Simulation summary

Compound & Space group & Theory & Inverse range of the screening [Å⁻¹] \\
\hline
LiAl3SiSb2 & P3m1 & a fit to the RPA's screening (on r²SCAN's bands) & 1.14 \\
SrZn2P2 & P-3m1 & a fit to the RPA's screening (on r²SCAN's bands) & 1.26 \\
InS & Pnma & a fit to the RPA's screening (on r²SCAN's bands) & 1.20 \\
ZnCN2 & I-42d & a fit to the RPA's screening (on r²SCAN's bands) & 1.33 \\
Rb3Ca2VMo2O12 & C2/c & a fit to the RPA's screening (on r²SCAN's bands) & 1.32 \\
Sr5P3H & P63/mcm & a fit to the RPA's screening (on r²SCAN's bands) & 1.21 \\
Ca2PbS3 & P-3m1 & a fit to the RPA's screening (on r²SCAN's bands) & 1.24 \\
8H-SiC & P63mc & a fit to the RPA's screening (on r²SCAN's bands) & 1.42 \\
Ge5S18 & P2 & a fit to the RPA's screening (on r²SCAN's bands) & 1.21 \\
Ba4HgAl6O14 & I-42m & a fit to the RPA's screening (on r²SCAN's bands) & 1.29 \\
inverse perovskite LiSrH3 & Pm-3m & a fit to the RPA's screening (on r²SCAN's bands) & 1.24 \\
Li6WNiAs4 & I222 & a fit to the RPA's screening (on r²SCAN's bands) & 1.18 \\
Cs2PbCdBr3Cl3 & R3 & a fit to the RPA's screening (on r²SCAN's bands) & 1.17 \\
MgGa2SiAs4 & I-42m & a fit to the RPA's screening (on r²SCAN's bands) & 1.18 \\
orthorhombic PMW & - & a fit to the RPA's screening (on r²SCAN's bands) & 1.35 \\
rutile SnO2 & P42/mnm & a fit to the RPA's screening (on r²SCAN's bands) & 1.44 \\
GeSiAs2 & Pm & a fit to the RPA's screening (on r²SCAN's bands) & 0.91 \\
Bi2OS2 & P4/nmm & a fit to the RPA's screening (on r²SCAN's bands) & 1.23 \\
NaMgBr2Cl & Pnma & a fit to the RPA's screening (on r²SCAN's bands) & 1.22 \\
AlSnPO6 & P312 & a fit to the RPA's screening (on r²SCAN's bands) & 1.52 \\
MgBe2Se3 & Cc & a fit to the RPA's screening (on r²SCAN's bands) & 1.22 \\
NaCuSiS3 & Cc & a fit to the RPA's screening (on r²SCAN's bands) & 1.22 \\
BN & Imm2 & a fit to the RPA's screening (on r²SCAN's bands) & 1.33 \\
InGeSiP & Pmn21 & a fit to the RPA's screening (on r²SCAN's bands) & 1.20 \\